Calculated properties

r2SCAN+rVV10 gives SrInBi (P4/nmm) a magnetic moment per atom of 0.0 μB per atom.
r2SCAN predicts that C14 Nb₂Co₃Si has an elastic shear modulus of 120 GPa and a tensile modulus of 304 GPa.
r2SCAN predicts that the (110) face of inverse spinel magnesium orthostannate (Imma, no. 74) has an ionization potential of 6.0 eV.
r2SCAN predicts that the (01-15) surface of Sc2ZrCo9 (R-3m) has an E_vac − EF of 3.9 eV.
r2SCAN predicts that the (310) face of B2 titanium monoaluminide (Pm3̄m, no. 221) has an E_vac − EF of 4.0 eV.
an optimally tuned hybrid (PBE-based) predicts that β-Sr2SiO4 (P21/c) has a short-range HFX fraction αSR (tuned) of 32.7 % and a Wannier function spread (tuning orbital) of 1.03 Å².
r2SCAN gives the (112̄0) face of In₃CrF₆ (R3̄, no. 148) a specific surface energy of 0.2 J m⁻².
r2SCAN gives Ho₂Pt₅Si₂ (P4/mmm, no. 123) a second-highest principal plasma energy divided by the highest of 1, a total solar absorptance of a smooth, flat surface of 40 %, a light transmittance τv of a layer of thickness 10 nm under daylight illumination of 16 %, a plasmonic quality factor −ε1/ε2 at 633 nm of 0.08, a reflectance R at λ = 633 nm of 63 % and a polarization contrast in reflectance at 633 nm of 5 points.
r2SCANh gives ZnSc₂O₄ (C2/m, no. 12) a ΔEf of -3.1 eV atom⁻¹.
r2SCAN+rVV10 predicts that Li₃Sn₄Se₈ (R3̄m, no. 166) has a plasma frequency ωp along a of 3.32 eV, a plasma energy along the b direction of 3.32 eV, a c-axis plasma energy ħω_p of 2.82 eV and a maximum directional plasma frequency ωp,max of 3.32 eV.
r2SCAN+rVV10 predicts that the (221) face of HfZn (Pm3̄m, no. 221) has a specific surface energy of 2.3 J m⁻².
r2SCAN+U gives Cu2V2O7 (P-1) a r2SCAN+U BTE phonon MFP at 50% thermal conductivity accumulation at 300 K of 24.4 nm and a Γ_4ph/Γ_total of heat-carrying phonons at 300 K (r2SCAN+U, BTE) of 16.4 %.